DFT results

* Ti2Si3C5 [P3m1], +2.4% uniaxial strain along [1-100]: HSE03 theoretical band gap 1.48 eV